First-principles data

Within r2SCAN meta-GGA, MoCr5Si2 (P-4m2, #115) is found to have an absorption of a small sphere in water (400 to 700 nm) of 9.2 μm²/μm³ and an absorption of a small sphere in water (700 to 1350 nm) of 3.3 μm²/μm³. Na2TeCl6 (R-3) was studied in r2SCAN+rVV10 shifted to the HSE06 gap, where its refractive index at long wavelengths equals 2.00, its electronic permittivity equals 4.02, its refractive index at 589 nm equals 2.11, its birefringence at long wavelengths equals 0.023, its birefringence at 589 nm equals 0.019 and its Abbe number equals 12.